First-principles data

Formula & System & Method & Remark & ⁷¹Ga quadrupole coupling C_Q (eQV_zz/h) [MHz] \\
\hline
amorphous InGaZnO4 (cooled at 270 K/ps) & Ga atom (bonded to 4 O; 3.36 Å from the defect) at an O vacancy (charge 0; the missing O was bonded to 2 In and 1 Ga; nearest metals In at 1.0 Å, In at 2.2 Å, Ga at 2.9 Å, Ga at 3.4 Å and Zn at 3.7 Å) & LAK on r2SCAN geometries & such values missed their lab check; a learned potential made the glass; the structure isn't a minimum in HSE06 & -8.0 \\